First-principles data

H/Si(100)-(2×1) at 1 ML coverage (one H on each dimerized Si), band of the C-C stretch of CH bonded to two C and Ru (mixed with the skeletal bend at Ru bonded to five C and three Si; the lower in wavenumber of 2 such; one mode per cell) at the reacting site after the step Si-H* + RuCp2 → Si-Ru(C5H5)* + CpH, 1.2 nm² surface cell / GGA-PBEsol (remark: not checked against measurements; the product may have lower forms) / infrared intensity per cell for polarization perpendicular to the surface: 3.6 km/mol